DFT results

adsorbate-free Rh(111), C atom (bonded to H and 2 C, and to Rh of the surface) of intact adsorbed acetylacetone (enol), 1.01 nm⁻² coverage / r²SCAN ΔSCF on r²SCAN+rVV10 geometries (remark: not checked against measurements) / core-level C 1s binding-energy shift (relative to C bonded to H and 2 C in gaseous Hacac, after adding the adsorbate-free surface's work function) -0.83 eV / initial-state part of the C 1s shift (relative to C bonded to H and 2 C in gaseous Hacac, after adding the adsorbate-free surface's work function) 2.11 eV / final-state (screening) part of the C 1s shift (relative to C bonded to H and 2 C in gaseous Hacac, after adding the adsorbate-free surface's work function) -2.94 eV
a-In–Ga–Zn–O with cation ratio In:Ga:Zn = 3:1:1, In atom (bonded to 6 O; 3.57 Å from the defect) at an O vacancy holding two H (charge 0; as two H on metals; the missing O was bonded to 2 In and 2 Zn; nearest metals Zn at 1.9 Å, In at 2.2 Å, Zn at 2.5 Å, In at 2.5 Å and Zn at 3.0 Å) / r²SCAN (remark: such values missed their lab check, which had only other elements; a learned potential made the glass) / ¹¹⁵In C_Q -251 MHz / quadrupolar asymmetry parameter ηQ 0.33
interstitial C near the interface of SiO2 on the polar faces of 4H-SiC, 0.9 Å into amorphous SiO2 from interface 2 (C face, (000-1), of 4H-SiC), bonded to 2 O + 1 Si at charge +1 and to 2 O + 2 Si at charge -2 / r²SCAN (remark: one site in one model; includes a wider rearrangement of the stack; the defect moves or rebonds away from this site; not converged with the cell's size; its depth differs with its charge; the same calculation in HSE06 missed its lab check) / effective electron correlation energy, U_eff, of the defect in charge state -1 0.53 eV
polar orthorhombic Hf0.5Zr0.5O2 containing Si on 3.12% of cation sites and uncompensated V_O on 3.12% of O sites, zero external stress, random alloy modelled by one Zr16Hf15SiO62 SQS / r²SCAN (remark: not checked against measurements) / bulk modulus (Voigt–Reuss–Hill average) 194 GPa / modulus of rigidity (Hill average) 103 GPa
lutetium monosilicide (Cmcm, No. 63), Si_Lu–V_Lu defect complex / r²SCAN (remark: not checked against measurements; its lowest form is 2 × Lu vacancy plus Si interstitial; a lower path may exist) / migration volume for diffusion along [100] 4.0 Å^3 / effective attempt frequency ν* from the Vineyard formula, a direction 28 THz / magnitude of the unstable-mode frequency at the saddle point along the a direction 1.5 THz
hydroxylated rutile SnO2(110), with 4.7 terminal OH and 4.7 bridging OH per nm², reaction SiMe3(NMe2) → SiC5H15N(H)* (in which the surface's O-H bond parts, with what it took from the surface in brackets; SiMe3(NMe2) = (dimethylamino)trimethylsilane), cell footprint 1.29 nm², gas pressure set to 10 Pa / transition-state theory on HSE06-D3(BJ)//r²SCAN+rVV10 (remark: r2SCAN+rVV10 missed its lab check on sticking probabilities; a lower, reacted state exists; no saddle was found; sensitive to the slab's thickness; the product can fall back, so it assumes a further step that takes 1 s; with estimated vibrations) / log10 of the net rate per site in s⁻¹ at 150 °C, ignoring competing reactions -4.7 / log10 of the net rate per site in s⁻¹ at 250 °C, ignoring competing reactions -6.7 / log10 of the net rate per site in s⁻¹ at 350 °C, ignoring competing reactions -8.1 / log10 of the net rate per site in s⁻¹ at 450 °C, ignoring competing reactions -9.1
TaSi2 (P6422), (10-12) surface, outer planes as cut: Si/TaSi/Ta/TaSi at depths of 0.0/0.4/0.8/1.3 Å / optB88-vdW//rev-vdW-DF2 (remark: not checked against measurements) / E_vac − EF 4.55 eV [measured: TaSi2 (P6222): work function = 4.71 eV (298 K)]
Hf–NH bond cleavage in adsorbed Hf(NH), giving Hf* + NH*, on Hf/N-terminated HfN(100) / rev-vdW-DF2 (remark: the program warned about an electronic state) / stretched Hf-N bond length in the TS geometry (bond breaking) 2.99 angstrom / imaginary frequency of the transition state (magnitude, rigid slab) 99 cm-1 / net Bader charge of the adsorbate at the transition state -0.69 e / ZPE(TS) − ZPE(reactant state) 0.00 eV
methylated amorphous SiO2 (a model of SiOCH), with 2.8 Si-CH3 and 1.4 OH per nm², carrying the product of O-H* + Ru(dmbd)(CO)3 → O-Ru(CO)3(dmbd·H)*, reaction Ru(CO)3(dmbd·H)* + H2 → RuH(CO)3* + dmbd·H2, 1.45 nm² cell, gas at 10 Pa / transition-state theory on rev-vdW-DF2//r²SCAN+rVV10 (remark: not checked against measurements; a higher saddle may lie on the way; one patch of a glass that a learned potential made; the slab may have a lower form) / log10 of the net rate per site in s⁻¹ at 150 °C, ignoring competing reactions -8.3 / log10 of the net rate per site in s⁻¹ at 250 °C, ignoring competing reactions -5.9 / log10 of the net rate per site in s⁻¹ at 350 °C, ignoring competing reactions -4.4 / log10 of the net rate per site in s⁻¹ at 450 °C, ignoring competing reactions -3.2
clean tungsten (110) surface, reaction Hf(NMe2)4 → Hf(NMe2)3* + NMe2* (Hf(NMe2)4 = tetrakis(dimethylamido)hafnium) at a full inhibitor layer of 1-hexyne (bound by BuCCH → C6H9* + ½ H2; 5.4 per nm²), cell footprint 1.48 nm², gas pressure set to 10 Pa / transition-state theory on optB88-vdW//r²SCAN+rVV10 (remark: not checked against measurements; from a constrained structure, not a true saddle; with estimated vibrations) / log k (base 10, k in s⁻¹) for the surface reaction from the adsorbed state at 250 °C -49.3
bare Ni(111) substrate, ordered monolayer of the thiol C2H6S (R-SH → RS* + ½ H2, R = ethyl), areal density 3.85 nm⁻², 1-molecule supercell / rev-vdW-DF2 (remark: this kind of calculation missed its lab check; such changes were mostly too negative) / work function shift relative to the uncoated surface -1.95 eV
isolated neutral Co–Ag atom pair, lowest potential curve found, separated-atom asymptote set to zero / scalar-relativistic LDA (remark: not checked against measurements) / interatomic potential at 0.3 Å 8062.5 eV / interatomic potential at 0.35 Å 5415.8 eV / interatomic potential at 0.4 Å 3759.9 eV / interatomic potential at 0.45 Å 2698.7 eV / interatomic potential at 0.5 Å 1979.3 eV / interatomic potential at 0.6 Å 1038.9 eV
GaF3 in the amorphous phase, reaction Ga(acac)3* → Ga vacancy + Ga(acac)3(g) at a top Ga atom (originally bonded to 5 F), simulation cell with a 1.39 nm² cross-section parallel to the surface / r²SCAN+rVV10 (remark: not checked against measurements; a state may be metastable; crowded by its periodic images; one site of one small amorphous model) / ΔE_des of the etch product 2.89 eV
hexagonal close-packed Ru(11-20) with one H adsorbate per cell, cell cross-section parallel to the surface: 80 Å² / r²SCAN (remark: not checked against measurements) / k∥-conserving fraction of electron reflection 0.86 / interband share of electron reflection 0.46
the gas-phase ligand exchange ScCl3 + AlI3 → ScCl2I + AlClI2 / collision-limit rate theory on ωB97M-V//ωB97X-D3(BJ) (remark: not checked against measurements; no saddle was found, and the real rate may be far lower; one step's saddle wasn't found in DFT; the pair may be trapped as a complex) / decadic logarithm of an upper limit on the reaction rate constant in cm³ per molecule per second at 100 °C in the high-pressure limit -9.7 / decadic logarithm of an upper limit on the reaction rate constant in cm³ per molecule per second at 200 °C in the high-pressure limit -9.7 / decadic logarithm of an upper limit on the reaction rate constant in cm³ per molecule per second at 300 °C in the high-pressure limit -9.6 / decadic logarithm of an upper limit on the reaction rate constant in cm³ per molecule per second at 400 °C in the high-pressure limit -9.6
reaction Al(Me-amd)Cl* → Al(Me-amd)* + Cl* on Al-terminated θ-CuAl2(001), Me-amd: N,N'-dimethylacetamidinate / harmonic transition-state theory on RPBE//rev-vdW-DF2 / lg(k_fwd/s⁻¹) at 200 °C 3.8 / lg(k_fwd/s⁻¹) at 300 °C 5.5 / lg(k_fwd/s⁻¹) at 400 °C 6.6 / log10 of the reverse rate coefficient in s⁻¹ per surface site at 300 °C, for unit coverages of the reacting species 9.1
the reaction Al(C2H5)3Cl* + RuCl(CO)3* → Al(C2H5)2Cl* + Ru(C2H5)Cl(CO)3* on Al-terminated RuAl(100) / harmonic transition-state theory on rev-vdW-DF2 (remark: this method missed its lab check on barriers; a pose with a barely broken bond is lower; the barrier may be too low, as DFT didn't follow the whole path; the barrier may be far too high, as the path may not begin at the reactant's lowest pose; an earlier saddle may be higher) / log₁₀(k1/s⁻¹), forward step, per site with θ = 1 for each adsorbed reactant, T = 200 °C -10.6 / log₁₀(k1/s⁻¹), forward step, per site with θ = 1 for each adsorbed reactant, T = 300 °C -6.3 / log₁₀(k1/s⁻¹), forward step, per site with θ = 1 for each adsorbed reactant, T = 400 °C -3.3
amorphous InGaO_x (In/Ga = 3/1), O atom (bonded to 1 In and 2 Ga at 1.84 to 2.29 Å), quenched, defect-free, sample ID 4 / r²SCAN with semicore states (remark: such values missed their lab check; a learned potential made the glass) / C_Q (e²qQ/h) of ¹⁷O 5.75 MHz
aqueous ligand substitution [MoO2(H3SiO4)(OH)(H2O)2] + H4SiO4 → [MoO2(H3SiO4)2(H2O)2] + H2O, ligand, in any protonation state: silicate / ωB97M-V/SMD//B3LYP-D4 with 12 explicit outer waters (remark: not checked against measurements, and ωB97M-V/SMD's mean absolute error on binding constants is 1.8 log units) / log_10 K (25 °C) -0.3 / ΔrG⦵(25 °C) 1.6 kJ/mol
*Al(N(CH3)2)3 + *IrCl(CO)3 → *Al(N(CH3)2)3Cl + *Ir(CO)3 step over the Al–Ir-terminated IrAl (110) facet / RPBE//rev-vdW-DF2 (remark: a much lower path may exist) / transition-state energy relative to the separately adsorbed reactants 1.69 eV
clean copper (111) surface, reaction Si2Cl6 → Si(SiCl3)Cl2* + Cl* at a full inhibitor layer of butanethiol (bound by BuSH → C4H9S* + ½ H2; 6.1 per nm²), cell footprint 1.48 nm², gas pressure set to 10 Pa / transition-state theory on optB88-vdW//r²SCAN+rVV10 (remark: not checked against measurements; a surface atom is drawn up, over an unknown barrier; from a constrained structure, not a true saddle; its electronic state is in doubt; with estimated vibrations) / Arrhenius Ea of the reaction from the adsorbed state at 400 °C 2.21 eV / log k (base 10, k in s⁻¹) for the surface reaction from the adsorbed state at 400 °C -3.5 / log10 of the reaction probability per surface collision at 400 °C -17.3
β-Si3N4(0001) with 6.0 Si-H and 6.0 NH per nm², etch step (*N)2(*NH)SiH + HF(g) + H2O(g) → (*N)2(*NH)SiF + H2(g) + H2O(g) (HF replacing H, with H2O as the proton's relay), simulation cell with a 1.50 nm² cross-section parallel to the surface / r²SCAN+rVV10 / silicon-fluorine distance in the transition-state geometry, for the bond that forms 1.82 angstrom / oxygen-hydrogen distance in the transition-state geometry, for the bond that forms 1.00 angstrom / H-H distance at the transition state (a bond that the reaction forms) 0.99 Å / fluorine-hydrogen distance in the transition-state geometry, for the bond that breaks 1.56 angstrom / oxygen-hydrogen distance in the transition-state geometry, for the bond that breaks 1.25 angstrom / silicon-hydrogen distance in the transition-state geometry, for the bond that breaks 1.63 angstrom
splitting of CCH2CH2CCCHCHC* into CCH2CH2C* and CCHCHC* on the (111) face of iridium with preadsorbed oxygen at 5.8 × 10¹⁴ cm⁻², 1.03 nm² of surface per periodic cell / rev-vdW-DF2 (remark: this method missed its lab check on clean surfaces' barriers; the barrier may be too high, as the path starts above the reactants' lowest state; the layer rearranges into a higher form than its reference, and a lower one may exist) / Ea of the reverse step, with the products adsorbed apart as the reference 1.64 eV / change in apparent activation energy relative to the clean surface, both measured from the gas phase 1.60 eV
bare Ru(0001) vs. methylated amorphous SiO2 standing in for SiOCH, σ(Si-CH3) = 2.8 nm⁻², σ(OH) = 1.4 nm⁻², initial uptake of dicarbonyl(cyclopentadienyl)cobalt after the inhibitor bis(dimethylamino)dimethylsilane (100 Pa; a layer with a one-molecule gap in each cell wherever it stays, which leaves SiOCH with none), 10 Pa precursor partial pressure / transition-state theory on rev-vdW-DF2//r²SCAN+rVV10 (no better than guessing on published processes) (remark: this method missed its lab check on sticking probabilities; first steps on ideal surfaces, not a film's selectivity; one patch of a glass that a learned potential made; the slab may have a lower form; this approach missed its lab check on selectivity; uptake on Ru(0001) may be too high) / log10 uptake rate on Ru(0001) minus log10 uptake rate on SiOCH at 150 °C 18.3 / log10 uptake rate on Ru(0001) minus log10 uptake rate on SiOCH at 250 °C 15.6 / log10 uptake rate on Ru(0001) minus log10 uptake rate on SiOCH at 350 °C 13.8